{"formula": "SiCl adsorbed on Ni-terminated δ-Ni2Si(100) (axes b < a < c)", "case": "surface cell area 1.05 nm²", "xc": "optB88-vdW//rev-vdW-DF2", "remark": "not checked against measurements; lies above a mixture of thinner and denser layers in rev-vdW-DF2", "mean formation energy per adsorbate (2.9 per nm², against SiH4(g), HCl(g) and H2(g)) [eV]": -1.80, "mean formation energy per adsorbate (3.8 per nm², against SiH4(g), HCl(g) and H2(g)) [eV]": -1.80}
{"formula": "1T-Nb2CS2", "sg": "P-3m1", "case": "r2SCAN structure", "xc": "GGA-PBEsol", "remark": "without dispersion, so weakly bound layers or chains may lie too far apart", "mean Fermi velocity [×10⁵ m/s]": 5.70}
{"formula": "InAs", "sg": "F-43m", "case": "decohesion between adjacent (110) planes, interlayer spacing 2.16 Å at the cut, mixed In/As termination on both faces", "xc": "r2SCAN meta-GGA", "remark": "on a k-mesh that may miss the band edges", "computed band gap (at a rigid opening of 1.05 Å) [eV]": 0.06, "computed band gap (at a rigid opening of 1.4 Å) [eV]": 0.06, "computed band gap (at a rigid opening of 1.9 Å) [eV]": 0.07, "computed band gap (at a rigid opening of 2.6 Å) [eV]": 0.13, "computed band gap (at a rigid opening of 3.6 Å) [eV]": 0.20}
{"formula": "(OH)_Se in free-standing monolayer 2H-WSe2", "xc": "r²SCAN+rVV10", "remark": "a lower bound, as the guest's own compounds aren't counted; not checked against measurements", "formation energy when neutral (W-rich, with O from O2 gas and H from H2 gas) [eV]": -1.12, "formation energy when neutral (Se-rich, with O from O2 gas and H from H2 gas) [eV]": -0.31}
{"formula": "H interstitial in amorphous In-Ga-Zn-O (In:Ga:Zn = 4:2:3)", "case": "q = -1, d(H–Ga) = 1.62 Å, d(H–Zn) = 1.81 Å, d_min(H···O) = 2.53 Å", "xc": "r2SCAN meta-GGA", "remark": "a learned potential made the glass; this method's wavenumbers just missed their lab check", "highest harmonic wavenumber of H [cm-1]": 1803, "Bader charge of H [e]": -0.48}
{"formula": "amorphous In-Ga-Zn oxide (In:Ga:Zn = 1:4:1)", "case": "Ga atom (with a share of the trapped electrons; neighbours O at 1.85, 1.88 and 2.08 Å; nearest metal In at 2.65 Å; 3.49 Å from the defect) at interstitial H (charge -1; as a hydroxyl; nearest metals Ga at 2.4 Å, In at 2.4 Å, Ga at 2.6 Å, Ga at 2.7 Å and Ga at 3.3 Å)", "xc": "LAK on r²SCAN geometries", "remark": "such values missed their lab check; a learned potential made the glass; metals trap two of the electrons, and in HSE06 such forms are almost never as stable as charge +1; includes a lasting rearrangement of the glass", "quadrupole coupling C_Q of ⁷¹Ga [MHz]": -32.9, "field-gradient asymmetry η": 0.78}
{"formula": "cubic In2O3", "case": "N replacing O, charge 0, spin 1/2, about C1 symmetry, nucleus: O with 4 In at 2.11 to 2.27 Å, 2.88 Å from the atom with the most spin", "xc": "r²SCAN on HSE06 geometries", "remark": "the sign means little, as η is near 1", "quadrupole coupling eQVzz/h of ¹⁷O [MHz]": -2.21}
{"formula": "pair of neutral Rh and Ir atoms in vacuum", "case": "lowest state found, referenced to the free atoms", "xc": "scalar-relativistic LDA", "remark": "not checked against measurements; lacks spin-orbit coupling, which matters here", "interaction energy (1.8 Å apart) [eV]": -2.462, "interaction energy (2 Å apart) [eV]": -5.075, "interaction energy (2.2 Å apart) [eV]": -5.661}
{"formula": "OH-terminated SiO2(101) (α-cristobalite, single silanols, 4.9 OH nm⁻²)", "case": "etch step (*O)3SiF + HF(g) + iPrOH(g) → (*O)2SiF2 + *OH + CH3(CH(CH3)(OH))(g) (HF breaking the Si-O back bond, with iPrOH as the proton's relay), 1.63 nm² surface cell", "xc": "HSE06-D3(BJ)//r²SCAN+rVV10", "remark": "r2SCAN+rVV10 missed its lab check on barriers; a better way to the gas may need less; a higher saddle may lie on the way; a lower path may exist", "overall barrier (largest rise from any state to a later one, desorption included) [eV]": 1.56}
{"formula": "gas-phase dissociation GeMe3(CH2Ph) → GeMe2(CH2Ph) + CH3", "xc": "r²SCAN-D4//ωB97X-D3(BJ)", "remark": "not checked against measurements", "bond dissociation energy at 0 K [eV]": 3.13}
{"formula": "Rh2Si", "sg": "Pnma", "case": "(110) surface, outer planes as cut: Si/Si/Rh/Rh at depths of 0.0/0.2/0.4/0.8 Å, axes: 5.5 × 3.9 × 7.4 Å", "xc": "r²SCAN+rVV10//rev-vdW-DF2", "remark": "not checked against measurements", "work function [eV]": 4.73}
{"formula": "Si", "case": "Cl interstitial migration, path: the lowest for long-range travel, charge +1", "xc": "DD-r²SCAN", "migration barrier [eV]": 1.90}
{"formula": "first intermediate in the aqueous cleavage of the Ge-Ge bond of Ge(GeH3)2F-GeH3 (a cluster model of germanium) by F⁻", "case": "3 further explicit waters, etchant at 1 mol/L, associative path; at this point: adduct", "xc": "B3LYP-D4/C-PCM", "Ge-Ge distance (bond to the leaving group) [Å]": 2.439}
{"formula": "pair of neutral Zr and Lu atoms in vacuum", "case": "lowest state found, referenced to the free atoms", "xc": "scalar-relativistic CCSD(T)", "remark": "not checked against measurements", "interaction energy (1.8 Å apart) [eV]": 4.943, "interaction energy (2.4 Å apart) [eV]": -1.023}
{"formula": "Cu(CF3C(O)CC(CF3)O)(cod) adsorbed on Cu(111)", "case": "cod: 1,5-cyclooctadiene", "xc": "rev-vdW-DF2", "remark": "some starts fell apart, so it may be short-lived", "longest O-C bond length within the adsorbate [Å]": 1.28, "longest C-F bond length within the adsorbate [Å]": 1.36}
{"formula": "gas-phase dissociation dmp → (CH3)2NCH2CH2CH + H", "case": "parent molecule: 3-dimethylaminopropyl radical", "xc": "CCSD(T)//ωB97X-D3(BJ)", "remark": "not checked against measurements; a ground state's spin is unsure", "bond dissociation energy at 0 K [eV]": 4.60}
{"formula": "outward diffusion of O at the Co/Si-terminated CoSi(100) surface", "case": "1.3 O atoms/nm², from its most stable site 2.15 to 4.3 Å deep to that up to 2.15 Å deep", "xc": "RPBE on rescaled rev-vdW-DF2 geometries", "remark": "not checked against measurements; a lower route may have been missed", "overall barrier (without zero-point energy) [eV]": 0.76}
{"formula": "otherwise H-covered (000-1) surface of 4H-SiC", "case": "reaction H(g) + Cl* → HCl(g) (abstraction by a radical) at a surface C atom, H on an adjacent C, 0.98 nm² surface cell", "xc": "r²SCAN+rVV10", "zero-point correction to the activation barrier (from the adsorbed state) [eV]": -0.01, "zero-point correction to the transition-state energy (relative to the separated reactants) [eV]": 0.00, "zero-point correction to the adsorption energy before reaction [eV]": 0.01, "zero-point correction to the reaction energy (from the separated reactants to the separated products) [eV]": 0.14}
{"formula": "nitrogen substituting for oxygen in amorphous indium gallium zinc oxide (In:Ga:Zn = 2:1:1)", "case": "charge 0, with N bonded to In at 2.18 Å, In at 2.20 Å, In at 2.20 Å, Zn at 2.22 Å", "xc": "r2SCAN meta-GGA", "remark": "a learned potential made the glass", "Bader charge of that N [e]": -1.20}
{"formula": "gaseous PtBr", "case": "name: platinum monobromide", "xc": "ωB97M-V without VV10//ωB97X-D3(BJ)", "remark": "not checked against measurements", "mean static electronic polarizability [Å³]": 9.77}
{"formula": "aqueous cleavage of the Si-Si bond of SiH3-SiH3 (a cluster model of silicon) by F⁻ with NH4⁺", "case": "3 additional explicit water molecules, 1 M preassociated etchant, associative pathway", "xc": "LC-ωPBE-D3(BJ)/SMD//B3LYP-D4", "remark": "this method missed its lab check; no saddle was found, so a constrained structure stands in for it", "Gibbs energy of the second transition state relative to the separated reactants (Si-Si breaks, 25 °C) [kJ/mol]": 109.2, "Gibbs energy of the third transition state relative to the separated reactants (Si-O forms, 25 °C) [kJ/mol]": 113.8}
{"formula": "Al3Hf", "sg": "I4/mmm", "case": "interstitial O, D022 structure", "xc": "r2SCAN meta-GGA", "remark": "not checked against measurements", "formation energy relative to that of O's most stable site (extreme Al-rich limit, where a native defect costs no energy) [eV]": 0.71, "formation energy relative to that of O's most stable site (extreme Hf-rich limit, where a native defect costs no energy) [eV]": 0.00, "formation energy relative to that of O's most stable site (chemical potentials midway between their two extremes) [eV]": 0.00}
{"formula": "CNC(CH3)(O)NC* fragmentation step giving CH3C(O)NC* + CN* on an Rh(111) slab", "xc": "rev-vdW-DF2", "remark": "not checked against measurements", "reaction energy (each species adsorbed separately) [eV]": -0.79}
{"formula": "clean TiN(100)", "case": "surface Ti atom (bonded to 5 N, and to C of the adsorbate; level with the adsorbate-free surface's top heavy atom) beside intact adsorbed hexafluoroacetylacetone (enol), adsorption density 0.86 nm⁻²", "xc": "r²SCAN ΔSCF on r²SCAN+rVV10 geometries", "remark": "its lab check passed, but had no case like this; its calibration, in a metal, may not carry over; at best metastable, as a reacted form is lower", "core-level Ti 2p3/2 binding energy (from the Fermi level, calibrated to one measured line) [eV]": 454.95}